First-principles data

r²SCAN on HSE06 geometries gives a Ga_Si-Ga_Si pair in diamond cubic elemental silicon (space group Fd-3m) (charge -1, spin 1/2, about D3d symmetry, nucleus: Si with 4 Si at 2.36 Å, 4.39 Å from the atom with the most spin, mean of 6 alike) (remark: the isotropic part lacks core polarization) a ²⁹Si a_iso of 1.81 MHz and a b(²⁹Si) (A∥ = a + 2b) of -0.26 MHz.

DD-PBE0 on HSE06 geometries gives a V_Si-Cl_C pair in 4H-carborundum (4H polytype, charge +2, spin 3/2, on the hexagonal site of Si and the quasi-cubic site of C, about Cs symmetry, nucleus: Si with 4 C at 1.84 to 1.89 Å, 1.84 Å from the atom with the most spin, mean of 4 alike) (remark: a state with opposed spins is lower; the ground state is unsure; the isotropic part lacks core polarization) a ²⁹Si a_iso of 10.0 MHz and a b(²⁹Si) (A∥ = a + 2b) of 0.20 MHz.